With DFT-r2SCAN, we obtain for K_{Ga} in ordered Ga₀.₁₂₅Al₀.₈₇₅N (Cm) (alloy with an ordered atomic arrangement) a closest potassium–nitrogen distance, charge state -1 of 2.26 Å, a distance of the K atom from the lattice site, charge -1 of 0.18 Å, a closest potassium–nitrogen distance, charge state -2 of 2.36 Å and a distance of the K atom from the lattice site, charge -2 of 0.13 Å.